With r²SCAN, we obtain for a (001) slab of monoclinic ordered Mg₁.₅Hg₀.₅Rh (space group C2/m) (slab: large) a DFT-r2SCAN adsorption energy of atomic oxygen of -0.92 eV.